Simulation summary

At the the bands' velocities (r2SCAN, with PBEsol's spin-orbit correction) level, Ni4InSb (space group P-6m2, hexagonal) (spin-orbit: if heavy) shows a r²SCAN intraband plasma frequency with spin-orbit coupling correction, if any of 4.65 eV.
According to r²SCAN, CsScW2O8 (space group P-3m1, trigonal) has a G-modulus of 19 GPa and a Young's modulus of 48 GPa.